Computed values

Crystal	System	Method	Remark	Result
H-free amorphous silicon oxycarbide with 9 at.% C (Si42C10O64 model)	one CO molecule	PBE0-D3(BJ) on r2SCAN+rVV10 geometries	not checked against measurements; the glass is a bond-switching model; for the intact gas, which may also react with the glass	5-cell median of the bottleneck energy on the easiest permeation path through the glass, relative to the permeant in vacuum 0.49 eV; migration barrier from the lowest-energy site to the highest saddle point on the most favorable path through the glass, median across 5 simulation cells 0.84 eV
a-Si:H supercell of composition H12Si108 (hydrogen atomic fraction 10%)	one CH4 molecule, at one cell's bottleneck, in a ring of 16 Si atoms, centred 1.46 Å from the nearest atom of the undisturbed glass, closest contact H to H 1.82 Å	r2SCAN on r2SCAN+rVV10 geometries	not checked against measurements; a learned potential made the glass	overall permeation barrier along the optimal minimum-energy path (MEP) through the glass, referenced to the isolated gas species 2.43 eV; diffusion barrier (highest point on the lowest-barrier path through the glass, relative to the lowest-energy site) 1.92 eV
amorphous SiO2 of low density	one CH4 molecule, at one cell's bottleneck, in a ring of 10 Si and 10 O atoms, centred 2.07 Å from the nearest atom of the undisturbed glass, closest contact H to O 2.31 Å	r2SCAN on r2SCAN+rVV10 geometries	not checked against measurements; the glass is a bond-switching model	overall permeation barrier along the optimal minimum-energy path (MEP) through the glass, referenced to the isolated gas species 1.12 eV; diffusion barrier (highest point on the lowest-barrier path through the glass, relative to the lowest-energy site) 1.21 eV
OH-containing amorphous SiO2 (OH/Si molar ratio 1/6, cell composition Si36O75H6)	one N2 molecule, at one cell's bottleneck, in a ring of 10 Si and 10 O atoms, centred 2.31 Å from the nearest atom of the undisturbed glass, closest contact N to O 2.62 Å	PBE0-D3(BJ) on r2SCAN+rVV10 geometries	not checked against measurements; the glass is a bond-switching model; the top is approximate, as no saddle converged	overall permeation barrier along the optimal minimum-energy path (MEP) through the glass, referenced to the isolated gas species 0.44 eV; diffusion barrier (highest point on the lowest-barrier path through the glass, relative to the lowest-energy site) 0.73 eV
phosphosilicate glass with one P to eight Si (modelled as Si32P4O74)	one CO molecule, at one cell's bottleneck, in a ring of 9 Si, 1 P and 10 O atoms, centred 2.13 Å from the nearest atom of the undisturbed glass, closest contact C to O 2.47 Å	PBE0-D3(BJ) on r2SCAN+rVV10 geometries	not checked against measurements; the glass is a bond-switching model	overall permeation barrier along the optimal minimum-energy path (MEP) through the glass, referenced to the isolated gas species 0.72 eV; diffusion barrier (highest point on the lowest-barrier path through the glass, relative to the lowest-energy site) 0.96 eV
a-ZrSiO4	one He atom, at one cell's bottleneck, in a ring of 2 Zr, 4 Si and 6 O atoms, centred 1.8 Å from the nearest atom of the undisturbed glass, closest contact He to O 2.10 Å	r2SCAN+rVV10	this method missed its lab check on average over such films; a learned potential made the glass	overall permeation barrier along the optimal minimum-energy path (MEP) through the glass, referenced to the isolated gas species 1.01 eV; diffusion barrier (highest point on the lowest-barrier path through the glass, relative to the lowest-energy site) 0.98 eV; ΔE_ZPE for the barrier to permeation 0.07 eV
a-SiOCN (11 at.% H, Si40O40N18C10H14 supercell)	one NO molecule, at one cell's bottleneck, centred 1.88 Å from the nearest atom of the undisturbed glass, closest contact N to H 2.02 Å	rev-vdW-DF2 on r2SCAN+rVV10 geometries	not checked against measurements; the glass is a bond-switching model; the search can miss sites where the gas takes an electron or reacts; the gas only turns or shifts at the saddle	overall permeation barrier along the optimal minimum-energy path (MEP) through the glass, referenced to the isolated gas species 0.09 eV; diffusion barrier (highest point on the lowest-barrier path through the glass, relative to the lowest-energy site) 0.42 eV
non-crystalline SiCN hydrogenated to 39 at.% H (cell formula Si36N22C28H54)	one triplet O2 molecule, at one cell's bottleneck, centred 1.9 Å from the nearest atom of the undisturbed glass, closest contact O to H 2.30 Å	rev-vdW-DF2 on r2SCAN+rVV10 geometries	not checked against measurements; the glass is a bond-switching model; the search can miss sites where the gas takes an electron or reacts	overall permeation barrier along the optimal minimum-energy path (MEP) through the glass, referenced to the isolated gas species 0.06 eV; diffusion barrier (highest point on the lowest-barrier path through the glass, relative to the lowest-energy site) 0.32 eV
a-AlN	one Kr atom, at one cell's bottleneck, centred 1.99 Å from the nearest atom of the undisturbed glass, closest contact Kr to Al 2.35 Å	rev-vdW-DF2 on r2SCAN+rVV10 geometries	not checked against measurements; a learned potential made the glass; bonds of the glass change; a lower path may be missing	overall permeation barrier along the optimal minimum-energy path (MEP) through the glass, referenced to the isolated gas species 8.44 eV; diffusion barrier (highest point on the lowest-barrier path through the glass, relative to the lowest-energy site) 4.14 eV
organosilica glass (SiCOH) with equimolar CH3 and Si (model composition Si22C22O33H66)	one Ne atom, at one cell's bottleneck, centred 1.87 Å from the nearest atom of the undisturbed glass, closest contact Ne to H 2.29 Å	r2SCAN+rVV10	not checked against measurements; the glass is a bond-switching model; the gas only turns or shifts at the saddle	overall permeation barrier along the optimal minimum-energy path (MEP) through the glass, referenced to the isolated gas species 0.01 eV; diffusion barrier (highest point on the lowest-barrier path through the glass, relative to the lowest-energy site) 0.15 eV; ΔE_ZPE for the barrier to permeation 0.01 eV
amorphous SiN:H network in which H makes up 20% of the atoms (Si44N62H26 cell)	one Ar atom, at one cell's bottleneck, in a ring of 6 Si and 6 N atoms, centred 1.03 Å from the nearest atom of the undisturbed glass, closest contact Ar to H 2.16 Å	rev-vdW-DF2 on r2SCAN+rVV10 geometries	not checked against measurements; the glass is a bond-switching model	overall permeation barrier along the optimal minimum-energy path (MEP) through the glass, referenced to the isolated gas species 4.07 eV; diffusion barrier (highest point on the lowest-barrier path through the glass, relative to the lowest-energy site) 4.38 eV
amorphous carbon-doped silicon oxide (SiCOH) with a methyl/Si molar ratio of two thirds (represented by Si27C18O45H54)	one Ne atom, at one cell's bottleneck, centred 2.07 Å from the nearest atom of the undisturbed glass, closest contact Ne to H 2.48 Å	rev-vdW-DF2 on r2SCAN+rVV10 geometries	not checked against measurements; the glass is a bond-switching model	overall permeation barrier along the optimal minimum-energy path (MEP) through the glass, referenced to the isolated gas species 0.07 eV; diffusion barrier (highest point on the lowest-barrier path through the glass, relative to the lowest-energy site) 0.11 eV
x = 1.75 composition of a-SiOₓ modeled by Si40O70	one H2O molecule, at one cell's bottleneck, in a ring of 7 Si and 5 O atoms, centred 1.97 Å from the nearest atom of the undisturbed glass, closest contact H to O 2.16 Å	rev-vdW-DF2 on r2SCAN+rVV10 geometries	not checked against measurements; the glass is a bond-switching model	overall permeation barrier along the optimal minimum-energy path (MEP) through the glass, referenced to the isolated gas species 0.56 eV; diffusion barrier (highest point on the lowest-barrier path through the glass, relative to the lowest-energy site) 1.15 eV
borophosphosilicate glass with a 3:2:14 molar ratio of boron to phosphorus to silicon (model composition Si28B6P4O75)	one NH3 molecule, at one cell's bottleneck, in a ring of 8 Si, 1 B, 2 P and 11 O atoms, centred 2.25 Å from the nearest atom of the undisturbed glass, closest contact H to O 2.10 Å	rev-vdW-DF2 on r2SCAN+rVV10 geometries	not checked against measurements; the glass is a bond-switching model; the barrier is only a lower bound for its path; a lower path may be missing	overall permeation barrier along the optimal minimum-energy path (MEP) through the glass, referenced to the isolated gas species 0.21 eV; diffusion barrier (highest point on the lowest-barrier path through the glass, relative to the lowest-energy site) 1.57 eV
a-Si4O5N2	one Ar atom, at one cell's bottleneck, in a ring of 8 Si, 4 N and 4 O atoms, centred 1.83 Å from the nearest atom of the undisturbed glass, closest contact Ar to O 2.45 Å	rev-vdW-DF2 on r2SCAN+rVV10 geometries	not checked against measurements; a learned potential made the glass	overall permeation barrier along the optimal minimum-energy path (MEP) through the glass, referenced to the isolated gas species 3.19 eV; diffusion barrier (highest point on the lowest-barrier path through the glass, relative to the lowest-energy site) 3.11 eV
a-SiC:H with 42 at.% H (modeled as Si40C44H60)	one Kr atom, at one cell's bottleneck, centred 1.42 Å from the nearest atom of the undisturbed glass, closest contact Kr to H 2.28 Å	PBE0-D3(BJ) on r2SCAN+rVV10 geometries	not checked against measurements; the glass is a bond-switching model	overall permeation barrier along the optimal minimum-energy path (MEP) through the glass, referenced to the isolated gas species 2.82 eV; diffusion barrier (highest point on the lowest-barrier path through the glass, relative to the lowest-energy site) 2.27 eV
fluorinated silica glass (SiOF) at 7 at.% F (simulated as Si36F8O68)	one H2 molecule, at one cell's bottleneck, in a ring of 12 Si and 12 O atoms, centred 2.5 Å from the nearest atom of the undisturbed glass, closest contact H to O 2.39 Å	rev-vdW-DF2 on r2SCAN+rVV10 geometries	not checked against measurements; the glass is a bond-switching model	overall permeation barrier along the optimal minimum-energy path (MEP) through the glass, referenced to the isolated gas species 0.05 eV; diffusion barrier (highest point on the lowest-barrier path through the glass, relative to the lowest-energy site) 0.18 eV
low-k organosilicate glass (SiCOH) with a 1:3 CH3:Si ratio (Si30C10O55H30 supercell)	one CO molecule, at one cell's bottleneck, centred 1.69 Å from the nearest atom of the undisturbed glass, closest contact O to H 2.41 Å	PBE0-D3(BJ) on r2SCAN+rVV10 geometries	not checked against measurements; the glass is a bond-switching model	overall permeation barrier along the optimal minimum-energy path (MEP) through the glass, referenced to the isolated gas species 0.45 eV
non-crystalline SiCN hydrogenated to 21 at.% H (cell formula Si46N32C26H28)	one He atom, at one cell's bottleneck, in a ring of 9 Si, 4 C and 5 N atoms, centred 1.49 Å from the nearest atom of the undisturbed glass, closest contact He to H 1.72 Å	rev-vdW-DF2 on r2SCAN+rVV10 geometries	not checked against measurements; the glass is a bond-switching model	overall permeation barrier along the optimal minimum-energy path (MEP) through the glass, referenced to the isolated gas species 0.69 eV; diffusion barrier (highest point on the lowest-barrier path through the glass, relative to the lowest-energy site) 0.70 eV
a-Al2SiO5	one H2 molecule, at one cell's bottleneck, in a ring of 3 Al, 3 Si and 6 O atoms, centred 1.82 Å from the nearest atom of the undisturbed glass, closest contact H to O 2.24 Å	PBE0-D3(BJ) on r2SCAN+rVV10 geometries	not checked against measurements; a learned potential made the glass; bonds of the glass change	overall permeation barrier along the optimal minimum-energy path (MEP) through the glass, referenced to the isolated gas species 1.03 eV; diffusion barrier (highest point on the lowest-barrier path through the glass, relative to the lowest-energy site) 1.25 eV
amorphous Si2N2O	one He atom, at one cell's bottleneck, in a ring of 5 Si, 4 N and 1 O atoms, centred 2.1 Å from the nearest atom of the undisturbed glass, closest contact He to N 2.23 Å	PBE0-D3(BJ) on r2SCAN+rVV10 geometries	not checked against measurements; a learned potential made the glass	overall permeation barrier along the optimal minimum-energy path (MEP) through the glass, referenced to the isolated gas species 0.88 eV; diffusion barrier (highest point on the lowest-barrier path through the glass, relative to the lowest-energy site) 0.86 eV
sp²-bonded amorphous BN	one NH3 molecule, at one cell's bottleneck, in a ring of 9 B and 9 N atoms, centred 2.48 Å from the nearest atom of the undisturbed glass, closest contact H to N 1.96 Å	rev-vdW-DF2 on r2SCAN+rVV10 geometries	not checked against measurements; the glass is a bond-switching model; for the intact gas, which may also react with the glass; the barrier is only a lower bound for its path; one of the path's saddles is unconfirmed, so the barrier may be too low; a lower path may be missing	overall permeation barrier along the optimal minimum-energy path (MEP) through the glass, referenced to the isolated gas species 0.51 eV
amorphous Si3N4	one Kr atom, at one cell's bottleneck, in a ring of 7 Si and 7 N atoms, centred 1.59 Å from the nearest atom of the undisturbed glass, closest contact Kr to N 2.48 Å	r2SCAN+rVV10	not checked against measurements; a learned potential made the glass; bonds of the glass change	overall permeation barrier along the optimal minimum-energy path (MEP) through the glass, referenced to the isolated gas species 9.62 eV; diffusion barrier (highest point on the lowest-barrier path through the glass, relative to the lowest-energy site) 7.76 eV; ΔE_ZPE for the barrier to permeation 0.02 eV
a-HfAl2O5	one He atom, at one cell's bottleneck, in a ring of 2 Al, 3 Hf and 5 O atoms, centred 1.63 Å from the nearest atom of the undisturbed glass, closest contact He to O 1.99 Å	r2SCAN on r2SCAN+rVV10 geometries	not checked against measurements; a learned potential made the glass	overall permeation barrier along the optimal minimum-energy path (MEP) through the glass, referenced to the isolated gas species 1.67 eV; diffusion barrier (highest point on the lowest-barrier path through the glass, relative to the lowest-energy site) 1.32 eV